DFT results

According to DFT-LDA, layered hexagonal AlN alloyed with B (8.33% of the cation sublattice), flat layers imposed (clamped to the wurtzite phase's (0001) plane at 0% biaxial strain, one quasi-random Al44B4N48 cell) (remark: not checked against measurements) has a lattice constant a of 3.046 Å and a lattice constant c of 4.505 Å.